DFT results

When the recoil ejection of Al from the surface of bare α-Al2O3(0001) (kick along the outward normal to the Al atom, which has 3 Al-O bonds to the surface and is outermost, 1.37 nm² cell at 0 K) is calculated with r2SCAN molecular dynamics (remark: not checked against measurements; it probably comes clear as an ion, and the cost of making it neutral is counted), the estimated outward translational energy of the desorbed Al atom after a recoil of 16.96 eV is 0.05 eV.